First-principles data

* Ge₅Si₂C in P3m1: GGA-PBEsol V/N 19.3 Å3/atom
* GaIn₂Te₃ in P-3m1: r²SCAN mean density of states in a window of roughly ±0.4 eV centred on EF 0.389 states/eV per atom